Computed values

Compound; System; Method; Result
first transition state in the aqueous cleavage of the Ti-O bond of Ti(OSiH3)2(OH)-OSiH3 (a cluster model of a silicate of Ti) by H2O2 (keeping its O-O bond); "3 further explicit waters, etchant at 1 mol/L, a path on which the metal first binds the new group; at this point: Ti-O forms"; ωB97M-V/SMD//B3LYP-D4; "bond order (Wiberg) of the Ti–O linkage to the departing fragment 0.87; IAO atomic charge at the Ti centre 1.49 e; net atomic charge of the leaving O from IAO population analysis -0.89 e; WBI of the forming Ti–O bond 0.14"
first saddle point on the reaction path for Ti–O bond rupture by HCl in water-solvated Ti(OH)2F-OTi(OH)3 (cluster model for TiO2); "3 further explicit waters, etchant at 1 mol/L, its parts already together, a path on which the metal first binds the new group; at this point: Ti-Cl forms"; ωB97M-V/SMD//B3LYP-D4; "bond order (Wiberg) of the Ti–O linkage to the departing fragment 0.63; WBI of the forming Ti–Cl bond 0.10"
the second intermediate in the aqueous cleavage of the Ti-O bond of TiF3-OSi(OH)3 (a cluster model of a silicate of Ti) by H3PO4; "3 further explicit waters, etchant at 1 mol/L, a path on which the metal first binds the new group; at this point: with the bond whole and a new group other than water on the metal"; ωB97M-V/SMD//B3LYP-D4; "bond order (Wiberg) of the Ti–O linkage to the departing fragment 0.26; IAO atomic charge at the Ti centre 1.63 e; net atomic charge of the leaving O from IAO population analysis -0.87 e"